crystal & method & remark & result \\
\hline
SiO₂ (100) [P4₃2₁2] on a MoSe₂ (0001) [P6₃/mmc] substrate & r2SCAN+rVV10 & - & shortest interatomic distance across the interface 2.39 angstrom \\
P42/mnm SnO2(100) on Cmc21 Si2N2O(110) & r2SCAN+rVV10 & - & interfacial work of separation 2.02 J/m^2; shortest interatomic distance across the interface 1.66 angstrom; interfacial dipole 0.501 eV \\
CaTiO₃ (001) [Pnma] on a Sr₂B₂O₅ (001) [P2₁/c] substrate, coincidence cell 2 & r2SCAN+rVV10 with HSE06 band edges & - & valence band offset ΔE_v (positive if lower in the substrate) 0.816 eV; conduction band offset ΔE_c (positive if lower in the substrate) -1.42 eV \\
C (0001) [P6₃/mmc] on a SnSe (010) [Cmcm] substrate & r2SCAN+rVV10 & this method failed a lab check: work of separation & interfacial work of separation 0.352 J/m^2 \\
NbRu (101) [P4/mmm] on a HfSiO₄ (110) [I4₁/amd] substrate & r2SCAN+rVV10 & this method failed a lab check: work of separation & interfacial work of separation 1.67 J/m^2 \\
Nd₂O₂Se (01-11) [P-3m1] on an InSb (110) [F-43m] substrate & r2SCAN+rVV10 with HSE06 band edges & 4f levels left out & valence band offset ΔE_v (positive if lower in the substrate) -1.54 eV; conduction band offset ΔE_c (positive if lower in the substrate) 1.35 eV \\
Au₃W deposited on ZrO₂ & r²SCAN & a learned potential made the glass; this method failed a lab check: effective work function on HfO₂ & effective metal work function 4.52 eV \\
ZnO (0001)A [P6₃mc] on a NaErS₂ (0001) [R-3m] substrate & r2SCAN+rVV10 & - & interfacial work of separation 1.27 J/m^2; shortest interatomic distance across the interface 2.18 angstrom; interfacial dipole 2.74 eV \\